LaIrSn3 in I4mm was studied in r²SCAN, where its orbital-resolved DOS at EF for La 5d (eV⁻¹ per La atom) equals 0.29, its orbital-resolved DOS at EF for La 4f (eV⁻¹ per La atom) equals 0.13, its orbital-resolved DOS at EF for Ir 5d (eV⁻¹ per Ir atom) equals 0.29, its orbital-resolved DOS at EF for Sn 5s (eV⁻¹ per Sn atom) equals 0.044 and its orbital-resolved DOS at EF for Sn 5p (eV⁻¹ per Sn atom) equals 0.21.

NaTl3U2S6 in C2/m was studied in r2SCAN+rVV10, where its orbital-resolved DOS at EF for Tl 6s (eV⁻¹ per Tl atom) equals 0.003, its orbital-resolved DOS at EF for Tl 6p (eV⁻¹ per Tl atom) equals 0.025, its orbital-resolved DOS at EF for U 6d (eV⁻¹ per U atom) equals 0.11, its orbital-resolved DOS at EF for U 5f (eV⁻¹ per U atom) equals 1.61 and its orbital-resolved DOS at EF for S 3p (eV⁻¹ per S atom) equals 0.047.

Cr2CoB2 in Cmmm was studied in r²SCAN, where its orbital-resolved DOS at EF for Cr 3d (eV⁻¹ per Cr atom) equals 0.79, its orbital-resolved DOS at EF for Co 3d (eV⁻¹ per Co atom) equals 0.43 and its orbital-resolved DOS at EF for B 2p (eV⁻¹ per B atom) equals 0.053.

Tb6Mn23 in Fm-3m was studied in r²SCAN, where its orbital-resolved DOS at EF for Tb 5d (eV⁻¹ per Tb atom) equals 0.56 and its orbital-resolved DOS at EF for Mn 3d (eV⁻¹ per Mn atom) equals 0.25.

Zr2Mn in P-3m1 was studied in r²SCAN, where its orbital-resolved DOS at EF for Zr 4d (eV⁻¹ per Zr atom) equals 0.68 and its orbital-resolved DOS at EF for Mn 3d (eV⁻¹ per Mn atom) equals 0.33.

Within r²SCAN, NiAuBi2 in P-3m1 is found to have an orbital-resolved DOS at EF for Ni 3d (eV⁻¹ per Ni atom) of 0.49, an orbital-resolved DOS at EF for Au 5d (eV⁻¹ per Au atom) of 0.11, an orbital-resolved DOS at EF for Bi 6s (eV⁻¹ per Bi atom) of 0.037 and an orbital-resolved DOS at EF for Bi 6p (eV⁻¹ per Bi atom) of 0.44.

ScAu2Al4 in Pnma was studied in r²SCAN, where its orbital-resolved DOS at EF for Sc 3d (eV⁻¹ per Sc atom) equals 0.66, its orbital-resolved DOS at EF for Au 5d (eV⁻¹ per Au atom) equals 0.041 and its orbital-resolved DOS at EF for Al 3p (eV⁻¹ per Al atom) equals 0.18.

Mg3CrRh4 in P4/mmm was studied in r²SCAN, where its orbital-resolved DOS at EF for Cr 3d (eV⁻¹ per Cr atom) equals 0.77 and its orbital-resolved DOS at EF for Rh 4d (eV⁻¹ per Rh atom) equals 0.53.

SrMgAuGa2 in Imm2 was studied in r²SCAN, where its orbital-resolved DOS at EF for Sr 4d (eV⁻¹ per Sr atom) equals 0.53, its orbital-resolved DOS at EF for Au 5d (eV⁻¹ per Au atom) equals 0.074, its orbital-resolved DOS at EF for Ga 4s (eV⁻¹ per Ga atom) equals 0.038 and its orbital-resolved DOS at EF for Ga 4p (eV⁻¹ per Ga atom) equals 0.47.

TiVCu4In2 in P4/mmm was studied in r²SCAN, where its orbital-resolved DOS at EF for Ti 3d (eV⁻¹ per Ti atom) equals 1.27, its orbital-resolved DOS at EF for V 3d (eV⁻¹ per V atom) equals 1.39, its orbital-resolved DOS at EF for Cu 3d (eV⁻¹ per Cu atom) equals 0.072, its orbital-resolved DOS at EF for In 5s (eV⁻¹ per In atom) equals 0.017 and its orbital-resolved DOS at EF for In 5p (eV⁻¹ per In atom) equals 0.12.

ordered Ag2Te0.5Se0.5 in Amm2 was studied in r²SCAN, where its orbital-resolved DOS at EF for Ag 4d (eV⁻¹ per Ag atom) equals 0.004, its orbital-resolved DOS at EF for Te 5s (eV⁻¹ per Te atom) equals 0.00, its orbital-resolved DOS at EF for Te 5p (eV⁻¹ per Te atom) equals 0.025 and its orbital-resolved DOS at EF for Se 4p (eV⁻¹ per Se atom) equals 0.026.

Fe2Co3Ir4 in C2/m was studied in r²SCAN, where its orbital-resolved DOS at EF for Fe 3d (eV⁻¹ per Fe atom) equals 0.43, its orbital-resolved DOS at EF for Co 3d (eV⁻¹ per Co atom) equals 0.84 and its orbital-resolved DOS at EF for Ir 5d (eV⁻¹ per Ir atom) equals 0.87.